Computed values

Task: estimate the r2SCAN result for Pb$_{3}$CdS$_{4}$ (space group P$\bar{4}$3m).
Answer: formation energy -0.49 eV/atom